crystal; symmetry; functional; result
La2CuSiN; P21/m; r²SCAN; "unscreened plasma energy of free electrons 2.20 eV; least unscreened plasma energy over polarisations 1.34 eV; lowest plasmon 12.81 eV; sunlight absorbed by an opaque piece 59 %; daylight through a 10 nm film 43 %; width of hyperbolic range 0.00 eV"
YZrPt; Pnma; r²SCAN; "unscreened plasma energy of free electrons 2.70 eV; least unscreened plasma energy over polarisations 2.35 eV; lowest plasmon 13.55 eV; sunlight absorbed by an opaque piece 49 %; daylight through a 10 nm film 30 %; width of hyperbolic range 0.00 eV"
SrRhPdP2; I-4m2; r²SCAN; "unscreened plasma energy of free electrons 3.62 eV; least unscreened plasma energy over polarisations 2.87 eV; lowest plasmon 15.82 eV; plasmonic quality −ε1/ε2 at 633 nm 0.07; sunlight absorbed by an opaque piece 49 %; daylight through a 10 nm film 40 %"
Ca4GaSnN2; Amm2; r²SCAN; "unscreened plasma energy of free electrons 3.32 eV; least unscreened plasma energy over polarisations 0.34 eV; lowest plasmon 11.67 eV; sunlight absorbed by an opaque piece 52 %; daylight through a 10 nm film 44 %; width of hyperbolic range 1.79 eV"